First-principles data

1. GeHfTe4 [Cmc21]: r²SCAN with spin–orbit coupling SOC-induced valence-band spin splitting 6 meV, valence-band spin-splitting coefficient α 0.28 eV Å, conduction-band spin splitting 4 meV
2. PPd3Sr [P4mm]: r²SCAN Sr 4d PDOS at E_F (states/eV/Sr atom) 0.23, Pd 4d PDOS at E_F (states/eV/Pd atom) 0.27, P 3p PDOS at E_F (states/eV/P atom) 0.47
3. Ge3LaNb [P63/mmc]: r²SCAN 11 component of the elastic stiffness tensor in Voigt notation 205 GPa, 12 component of the elastic stiffness tensor in Voigt notation 69.4 GPa, 13 component of the elastic stiffness tensor in Voigt notation 62.4 GPa, 33 component of the elastic stiffness tensor in Voigt notation 182 GPa, 44 component of the elastic stiffness tensor in Voigt notation 69.5 GPa
4. Mg2Sr3Zn9 [Immm]: r²SCAN spectral extent of optical hyperbolicity 0.00 eV, average interband contribution to Im(ε) in the 800–2500 nm range 51
5. CaMgPd [Pnma]: r²SCAN ratio of absorption cross-section to particle volume for a small sphere suspended in water at wavelengths of 400 to 700 nm 31 μm²/μm³, ratio of absorption cross-section to particle volume for a small sphere suspended in water at wavelengths of 700 to 1350 nm 4.6 μm²/μm³
6. BrClTi [Pmn21]: r²SCAN+U+rVV10 electron effective mass along a 3.5 m₀, effective electron mass in the b direction 4.8 m₀
7. AlAu4Cu2Sn [R-3m]: r²SCAN (ρλ)_max (worst transport axis) 10.8 ×10⁻¹⁶ Ω m²
8. Ca2LaMg9 [R-3m]: r²SCAN average QTAIM atomic volume of Ca 17.9 Å³, average QTAIM atomic volume of La 31.7 Å³, average QTAIM atomic volume of Mg 27.2 Å³
9. As8Se9 [R-3m]: r²SCAN+rVV10 11 component of the elastic stiffness tensor in Voigt notation 120 GPa, 12 component of the elastic stiffness tensor in Voigt notation 31.6 GPa, 13 component of the elastic stiffness tensor in Voigt notation 23.3 GPa, 33 component of the elastic stiffness tensor in Voigt notation 34.3 GPa, 44 component of the elastic stiffness tensor in Voigt notation 19.6 GPa, 14 component of the elastic stiffness tensor in Voigt notation -10.2 GPa
10. Ba2GePt8 [Amm2]: r²SCAN 5p orbital population per Ba atom (occupied states) 6.0, centroid of the occupied Ba 5p PDOS (E_F = 0) -12.58 eV, 5d orbital population per Pt atom (occupied states) 9.1, centroid of the occupied Pt 5d PDOS (E_F = 0) -2.86 eV, 4s orbital population per Ge atom (occupied states) 1.5, centroid of the occupied Ge 4s PDOS (E_F = 0) -9.29 eV
11. Y3Ag2Ga [P-3m1]: r²SCAN mean atoms-in-molecules (AIM) charge on Y 1.57 e, mean atoms-in-molecules (AIM) charge on Ag -1.52 e, mean atoms-in-molecules (AIM) charge on Ga -1.67 e
12. As2BiLa4P [P2/m]: r²SCAN+rVV10 mean atomic volume 30.6 A^3/atom
13. Mg4Au2Ga [R-3m]: r²SCAN interband imaginary permittivity ε″ at 0.5 eV 79, interband imaginary permittivity ε″ at 0.75 eV 66, interband imaginary permittivity ε″ at 1 eV 61, interband imaginary permittivity ε″ at 1.25 eV 34, interband imaginary permittivity ε″ at 1.5 eV 29, interband imaginary permittivity ε″ at 2 eV 20
14. Cm2GeCl2 [P-3m1]: r²SCAN+rVV10 average Bader volume of Cm 21.5 Å³, average QTAIM atomic volume of Ge 31.4 Å³, average QTAIM atomic volume of Cl 31.1 Å³
15. AgCr4InS8 [F-43m]: r²SCAN mean atoms-in-molecules (AIM) charge on Ag 0.46 e, mean atoms-in-molecules (AIM) charge on In 1.37 e, mean atoms-in-molecules (AIM) charge on Cr 1.42 e, mean atoms-in-molecules (AIM) charge on S -0.94 e
16. GaNbNi2 [P63/mmc]: r²SCAN DOS at E_F 0.59 per eV per atom
17. I5K2NORu [Pnma]: r²SCAN+rVV10 effective electron mass in the b direction 0.78 m₀, electron m* (∥ c) 0.84 m₀, electron effective mass along a 1.3 m₀
18. C8H9BCuF6N4 [P4/nbm]: r²SCAN+rVV10 net magnetic moment μ 0.00 μB per atom
19. AuGe4Pt3Sr2 [P-4m2]: r²SCAN ratio of absorption cross-section to particle volume for a small sphere suspended in water at wavelengths of 400 to 700 nm 28 μm²/μm³, ratio of absorption cross-section to particle volume for a small sphere suspended in water at wavelengths of 700 to 1350 nm 5.3 μm²/μm³
20. I8In3K [C2/m]: r²SCAN+rVV10 mean atomic volume 46.3 A^3/atom
21. AlV8W3 [R3m]: r²SCAN electronic density of states N(E_F) with SO coupling 0.91 per eV per atom, E_coh with spin-orbit coupling 5.32 eV atom⁻¹
22. Cs2I3Tl [Immm]: r²SCAN+rVV10 mean atoms-in-molecules (AIM) charge on Cs 0.81 e, mean atoms-in-molecules (AIM) charge on Tl 0.62 e, mean atoms-in-molecules (AIM) charge on I -0.74 e
23. AsPt2SbSr [P4/nmm]: r²SCAN mean atoms-in-molecules (AIM) charge on Sr 1.45 e, mean atoms-in-molecules (AIM) charge on Pt -0.86 e, mean atoms-in-molecules (AIM) charge on Sb 0.33 e, mean atoms-in-molecules (AIM) charge on As -0.06 e
24. GeLaY [I4/mmm]: r²SCAN Re ε_r at 633 nm wavelength 2.0, imaginary part of the relative permittivity at 633 nm 19